With PBE, we obtain for an Al_Sn center (next to 6 Se) in a sheet of ordered SnSe1.5S0.5 (sublattice concentration 1/12) a lattice parameter a of 7.586 Å, a vertical distance between the top and bottom atoms of 3.243 Å, an average distance from the dopant site to its 6 nearest neighbors of 2.609 Å and a relative change in area per atom of -1.697 %.
With PBE, we obtain for Ni3Fe (space group I4/mmm) a lattice parameter a of 3.541 Å and a c-axis length of 7.080 Å.